DD-r2SCAN gives Os on Cd's site in zinc-blende CdTe (F-43m) (net spin 1 μB at charge +1 and 2 μB at charge 0) (remark: the spin is unsure) a mass-weighted structural difference ΔQ = (Σ mi ΔR_i²)^½ between charge states +1 and 0 of 8.29 amu^½ Å and a largest atom displacement on changing charge state, +1/0 of 0.23 angstrom.
HISS gives the complex formed by a Zn substitutional and a Co interstitial defect in diamond cubic Si (Fd3̄m, #227) (net spin 1 μB at charge 0 and 2 μB at charge -1) (remark: the spin is unsure) a mass-weighted structural difference ΔQ = (Σ mi ΔR_i²)^½ between charge states 0 and -1 of 1.69 amu^½ Å and a largest atom displacement on changing charge state, 0/-1 of 0.14 angstrom.
HISS predicts that a S-site vacancy in zinc-blende ZnS (net spin 1 μB at charge -1 and 0 μB at charge -2) has a mass-weighted structural difference ΔQ = (Σ mi ΔR_i²)^½ between charge states -1 and -2 of 3.83 amu^½ Å and a largest atom displacement on changing charge state, -1/-2 of 0.22 angstrom.
DD-r2SCAN gives Sr substituting for Ga in β-Ga₂O₃ (C2/m, #12) (on the Ga site with 6 O neighbours at a mean 2.00 Å, net spin 1 μB at charge 0 and 0 μB at charge -1) (remark: the same atoms are lower as another defect) a mass-weighted structural difference ΔQ = (Σ mi ΔR_i²)^½ between charge states 0 and -1 of 2.78 amu^½ Å and a largest atom displacement on changing charge state, 0/-1 of 0.22 angstrom.